Calculations on the Ge2NiPd2Ru (001) surface (P-4m2, no. 115) (19.5 Å film) with DFT-LDA (remark: doubtful: it includes the strain energy of another functional's geometry) yield a surface formation energy of 1.57 J/m2.
Calculations on the N2TaW (11-20) surface (P3m1, no. 156) (9.0 Å film) with MACE-MPA-0 (machine-learned potential) yield a surface formation energy of 0.99 J/m2.
Calculations on the ordered PdGe0.5Si0.5 (010) surface (Pmc2_1, no. 26) (6.2 Å film) with GGA-PBE (remark: doubtful: it includes the strain energy of another functional's geometry) yield a surface formation energy of 1.43 J/m2.
Calculations on the chalcopyrite MgN2Si (110) surface (I-42d, no. 122) (4.9 Å film) with GGA-PBEsol yield a surface formation energy of 2.22 J/m2.